Simulation summary

At the PET-OMat-S (machine-learned potential) level, a neutral Mo-on-Ru antisite (next to 3 Mo, 8 Ru and 1 W) in WMo3Ru12 [P-6m2] (48-atom cell, from the pure elements) shows a formation energy of 0.49 eV. According to DFT (LDA), a neutral Cl-site vacancy (3-fold site) in NaAgCl₆ [P1̄, No. 2] (32-atom supercell, referenced to the pure elements) (remark: doubtful: it includes the strain energy of another functional's geometry) has a formation energy of 1.45 eV. At the r2SCAN+D3(BJ)-ATM level, the neutral B interstitial in Mg₂Ga [R32, No. 155] (24-atom host supercell, Ga-rich regime) (remark: doubtful: it includes the strain energy of another functional's geometry) shows a formation energy of 1.11 eV. At the MACE-MPA-0 (machine-learned potential) level, a neutral N-site vacancy in ZrNbNO₃ [P2₁, No. 4] (24-atom supercell, referenced to the pure elements) shows a formation energy of 2.61 eV. According to rev-vdW-DF2, a neutral Se-on-Pt antisite defect (site 3 of 3) in SnPt₃Se₈ [P2/m, No. 10] (24-atom supercell, referenced to the pure elements) (remark: doubtful: it includes the strain energy of another functional's geometry) has a formation energy of 1.45 eV. At the MS1 level, a neutral Al-site vacancy (next to 8 Al and 2 Rh) in LaRhAl₁₁ [P1̄, No. 2] (26-atom supercell, referenced to the pure elements) (remark: doubtful: it includes the strain energy of another functional's geometry) shows a formation energy of 0.38 eV. At the optB88-vdW level, a neutral Ga-site vacancy in PtPdAgGa [P4mm, No. 99] (32-atom supercell, referenced to the pure elements) (remark: doubtful: it includes the strain energy of another functional's geometry) shows a formation energy of 1.12 eV. At the rev-vdW-DF2 level, a neutral Cu vacancy in Sr2NiCuAs2 [P-6m2] (24-atom cell, from the pure elements) (remark: doubtful: it includes the strain energy of another functional's geometry) shows a formation energy of 0.69 eV. According to r2SCAN+SOC, a neutral As-on-P antisite defect in ordered InP₀.₅As₀.₂₅Sb₀.₂₅ [P4̄m2, No. 115] (32-atom supercell, referenced to the pure elements) has a formation energy of -0.09 eV. At the DFT-r2SCAN level, a neutral Si interstitial in SnGe3Si12 [Cm] (48-atom cell, from the pure elements) shows a formation energy of 3.11 eV. At the DFT-HSE06 level, a neutral O interstitial in BaMg2FeH8 [P-3m1] (36-atom cell, from the pure elements) shows a formation energy of -3.47 eV. At the DFT-r2SCAN level, a neutral Sn-on-Pt antisite in PtPdSn4 [P4/mmm] (24-atom cell, from the pure elements) shows a formation energy of 2.85 eV. According to DFT-r2SCAN, a neutral Au vacancy (5-fold site) in Ba2Au3Sn4Ge [P-4m2] (30-atom cell, from the pure elements) has a formation energy of 1.43 eV. At the DFT-r2SCAN level, a neutral Cu-site vacancy in TiCuAl₄ [I4/mmm, No. 139] (24-atom supercell, referenced to the pure elements) shows a formation energy of 1.64 eV. At the DFT-r2SCAN level, a neutral Si-site vacancy in MgNiSi [I4/mmm, No. 139] (30-atom supercell, referenced to the pure elements) shows a formation energy of 1.75 eV. At the r2SCAN+rVV10 level, a neutral Zn-on-Sc antisite defect in ScZnRhO₄ [Imma, No. 74] (28-atom supercell, referenced to the pure elements) shows a formation energy of 6.27 eV.